Calculated properties

interstitial F at the coincidence interface of RuAl(110) with Ti(0001), one solute atom per 1.26 nm², matched at 10:18 surface cells, rotated by 5.3°, Ti strained by -2.2% and -4.2% | PBEsol (remark: not checked against measurements; an idealized interface, with no sites tried inside the Ti; a lower, rearranged form isn't counted; it has slipped into the other material's first layer) | energy of the solute at its most stable segregation site minus that at an interstitial site in bulk RuAl -4.19 eV